Computed values

## Ho₄Tl₃ in No. 220
DFT-PBE results
crystal density: 10.50 g/cm3
energy relative to competing phases: 94 meV atom⁻¹
DOS at the Fermi level: 1.44 per eV per atom